hybrid DFT (HSE06) gives As_O in bixbyite In₂O₃ (space group #206) (charge +3, As relaxed off the site, like an interstitial beside a vacancy) a distance from As to In (the 2nd nearest In among the neighbors of As and of its starting site) of 2.83 Å, a stretching force constant between As and In (the 2nd nearest In among the neighbors of As and of its starting site) of 3.8 eV/Å², a distance from As to In (the 3rd nearest In among the neighbors of As and of its starting site) of 3.45 Å, a stretching force constant between As and In (the 3rd nearest In among the neighbors of As and of its starting site) of 0.9 eV/Å², a distance from As to In (the 4th nearest In among the neighbors of As and of its starting site) of 3.78 Å and a stretching force constant between As and In (the 4th nearest In among the neighbors of As and of its starting site) of 0.6 eV/Å².